## SrPd₅Bi₂ (Immm)
GGA-PBEsol results
energy of formation: -0.36 eV per atom

## Ba₄BiI₅ (Immm)
r²SCAN+SOC results
remark: doubtful: it includes the strain energy of another functional's geometry
energy of formation: -1.98 eV per atom

## TaW₃Mo₂N₆ (P3m1)
HSE results
remark: doubtful: it includes the strain energy of another functional's geometry
energy of formation: -0.08 eV per atom

## Pb3CdS4 (Pm-3m)
r²SCAN results
energy of formation: -0.63 eV per atom